Crystal; Symmetry; System; Functional; Remark; Result; experimental value
Cd2SiGeP3Bi; P1; -; DFT (r2SCAN); -; theoretical band gap Eg 0.67 eV; -
CaBiSe2F; P4/nmm; -; DFT (r2SCAN); -; formation enthalpy -1.91 eV/atom; -
CsWSO6; P312; -; DFT (r2SCAN); -; D(E) averaged from about 0.2 eV below to about 0.2 eV above EF 0.223 states/eV per atom; -
Al2TeS4; C2/m; -; rev-vdW-DF2; -; theoretical minimum direct energy gap 1.706 eV; -
Ba2Bi2S7; Imma; -; GAM; -; cell volume per atom 30.5 Å^3/atom; -
BaSeI; Immm; -; DFT (PBEsol); -; θD from the mean sound velocity 117.3 K; -
Cs4MoS4; P-43m; -; HSEsol; -; max. atomic spin moment ms 1.518 μ_B; -
NiGaSe2; P-4m2; -; DFT (PBEsol); -; formation enthalpy -0.37 eV/atom; -
RuNiPtIn; F-43m; -; optB88-vdW+SOC; -; theoretical band gap Eg 0.00 eV; -
C16H11BrO; P1; -; HSE06+BSE; -; "binding energy of the lowest zero-momentum exciton 1.842 eV; E_opt (first bright exciton) 2.288 eV"; -
Ti3Mo4; I4/mmm; at 2.5 GPa; r2SCAN+SOC; -; D(E) averaged from about 0.2 eV below to about 0.2 eV above EF 0.993 states/eV per atom; -
Cr2PdTe6; P-31m; +1% uniaxial strain along [11-20]; PBEsol+DMFT; -; "maximum long-time d-shell magnetic moment in the paramagnetic phase 3.142 μ_B; instantaneous d-shell moment (maximum over sites) 3.398 μ_B"; -
Cs2PbTe2; Ibam; -; B1WC; -; theoretical minimum direct energy gap 2.307 eV; -
rhombohedral S; R-3; at 1 GPa; DFT (r2SCAN); -; theoretical band gap Eg 2.31 eV; S (Fddd) at ambient pressure: band gap = 2.6 eV (300 K)
C10H12Sb2O4; P-1; -; r2SCAN+D4; doubtful: it includes the strain energy of another functional's geometry; formation enthalpy -0.20 eV/atom; -
Tl4F3Br; Pmmm; -; hybrid DFT (HSE06); -; CBM effective mass 0.38 m_0; -
IrRh2Fe3Cu2; Fmmm; -; MACE-MPA-0 (machine-learned potential); -; lowest optical phonon frequency at Γ (imaginary shown as negative) 57.76 cm^-1; -
cadmium(II) oxide (CdO); P4_2/mmc; -; hybrid DFT (HSE06); -; theoretical band gap Eg 0.00 eV; CdO (Fm-3m): optical gap = 2.5 eV (direct)
YWO4; Cmmm; -1.5% biaxial strain in the (010) plane; DFT (r2SCAN); -; "a 6.705 Å; cell length b 7.009 Å; lattice parameter c 3.255 Å; density ρ 7.310 g/cm³; mean nearest-neighbor separation 1.987 Å; d_min(W–first shell) 1.879 Å"; -
Pt6Ga8Si; R-3; -; r2SCAN+rVV10; -; formation enthalpy -0.61 eV/atom; -
Ta5Sb; Cmmm; at 0.5 GPa; SCAN+rVV10; -; D(E) averaged from about 0.2 eV below to about 0.2 eV above EF 0.671 states/eV per atom; -
Ni5GaP; P4/mmm; +1% biaxial strain in the (100) plane; DFT (r2SCAN); -; "D(E) averaged from about 0.2 eV below to about 0.2 eV above EF 0.174 states/eV per atom; total energy per atom referenced to zero strain 2.196 meV per atom; mean biaxial stress (tension positive) 3.005 GPa"; -
krypton (Kr); Fm-3m; -; r2SCAN+D3(BJ); -; cell volume per atom 46.3 Å^3/atom; -
Ti2Ni7; C2/m; -; v2-sregTM; -; theoretical band gap Eg 0.00 eV; -